According to DFT-r2SCAN, Cu3Ag (Cmmm) has a reflectance at 450 nm of 56 %, a reflectance at 550 nm of 67 %, a reflectance at 633 nm of 75 % and a reflectance at 650 nm of 79 %. At the DFT-r2SCAN level, TaV2Ga (P4/mmm) shows a reflectance at 450 nm of 46 %, a reflectance at 550 nm of 59 %, a reflectance at 633 nm of 56 % and a reflectance at 650 nm of 55 %. At the DFT-r2SCAN level, Ba2PtIn (Amm2) shows a reflectance at 450 nm of 39 %, a reflectance at 550 nm of 47 %, a reflectance at 633 nm of 47 % and a reflectance at 650 nm of 45 %. According to DFT-r2SCAN, LaYGe3 (Cmcm) has a reflectance at 450 nm of 47 %, a reflectance at 550 nm of 48 %, a reflectance at 633 nm of 52 % and a reflectance at 650 nm of 53 %. According to DFT-r2SCAN, EuGe (Cmcm) has a reflectance at 450 nm of 41 %, a reflectance at 550 nm of 37 %, a reflectance at 633 nm of 35 % and a reflectance at 650 nm of 35 %. At the DFT-r2SCAN level, Ca2Au3Bi (P6/mmm) shows a reflectance at 450 nm of 41 %, a reflectance at 550 nm of 36 %, a reflectance at 633 nm of 48 % and a reflectance at 650 nm of 52 %. At the DFT-r2SCAN level, Zr5Co2Pt (I4/mcm) shows a reflectance at 450 nm of 55 %, a reflectance at 550 nm of 57 %, a reflectance at 633 nm of 60 % and a reflectance at 650 nm of 61 %. According to r²SCAN+rVV10, NaSn2As2 (R-3m) has a reflectance at 450 nm of 40 %, a reflectance at 550 nm of 42 %, a reflectance at 633 nm of 40 % and a reflectance at 650 nm of 40 %. According to DFT-r2SCAN, NaCu4S4 (P-3m1) has a reflectance at 450 nm of 27 %, a reflectance at 550 nm of 20 %, a reflectance at 633 nm of 13 % and a reflectance at 650 nm of 12 %. According to DFT-r2SCAN, BaCeCuS4 (P21/m) has a reflectance at 450 nm of 21 %, a reflectance at 550 nm of 26 %, a reflectance at 633 nm of 32 % and a reflectance at 650 nm of 32 %. At the DFT-r2SCAN level, ordered Ta2.5Nb0.5Mo2 (P4/mmm) shows a reflectance at 450 nm of 50 %, a reflectance at 550 nm of 50 %, a reflectance at 633 nm of 55 % and a reflectance at 650 nm of 56 %. At the DFT-r2SCAN level, Nb12P7 (P-6) shows a reflectance at 450 nm of 57 %, a reflectance at 550 nm of 57 %, a reflectance at 633 nm of 60 % and a reflectance at 650 nm of 61 %. At the DFT-r2SCAN level, Ba2Au2Al6Ge3 (I4mm) shows a reflectance at 450 nm of 51 %, a reflectance at 550 nm of 51 %, a reflectance at 633 nm of 45 % and a reflectance at 650 nm of 44 %. According to DFT-r2SCAN, TiIr4Zn2Sn (P4/mmm) has a reflectance at 450 nm of 53 %, a reflectance at 550 nm of 54 %, a reflectance at 633 nm of 52 % and a reflectance at 650 nm of 51 %. At the DFT-r2SCAN level, PdTiO4 (Cmmm) shows a reflectance at 450 nm of 39 %, a reflectance at 550 nm of 36 %, a reflectance at 633 nm of 34 % and a reflectance at 650 nm of 33 %. According to DFT-r2SCAN, Y3Al5 (Cmcm) has a reflectance at 450 nm of 48 %, a reflectance at 550 nm of 49 %, a reflectance at 633 nm of 52 % and a reflectance at 650 nm of 53 %. At the DFT-r2SCAN level, YSc2In (Immm) shows a reflectance at 450 nm of 48 %, a reflectance at 550 nm of 52 %, a reflectance at 633 nm of 51 % and a reflectance at 650 nm of 52 %. At the r²SCAN+rVV10 level, BaAl2Sb2 (R-3m) shows a reflectance at 450 nm of 46 %, a reflectance at 550 nm of 42 %, a reflectance at 633 nm of 40 % and a reflectance at 650 nm of 40 %. At the DFT-r2SCAN level, La3Zn2Ge4 (C2/m) shows a reflectance at 450 nm of 52 %, a reflectance at 550 nm of 50 %, a reflectance at 633 nm of 51 % and a reflectance at 650 nm of 52 %. According to DFT-r2SCAN, Y2Pd14B5 (I41/amd) has a reflectance at 450 nm of 49 %, a reflectance at 550 nm of 55 %, a reflectance at 633 nm of 56 % and a reflectance at 650 nm of 56 %. At the r²SCAN+rVV10 level, CaTiSe3 (P63/mmc) shows a reflectance at 450 nm of 30 %, a reflectance at 550 nm of 27 %, a reflectance at 633 nm of 33 % and a reflectance at 650 nm of 34 %. At the DFT-r2SCAN level, BaMg2Pt2 (I4/mmm) shows a reflectance at 450 nm of 46 %, a reflectance at 550 nm of 47 %, a reflectance at 633 nm of 45 % and a reflectance at 650 nm of 45 %. According to DFT-r2SCAN, Pd6BiSe (R-3m) has a reflectance at 450 nm of 50 %, a reflectance at 550 nm of 55 %, a reflectance at 633 nm of 54 % and a reflectance at 650 nm of 53 %. At the DFT-r2SCAN level, Ca2PdSi2 (P4/mbm) shows a reflectance at 450 nm of 59 %, a reflectance at 550 nm of 51 %, a reflectance at 633 nm of 47 % and a reflectance at 650 nm of 47 %.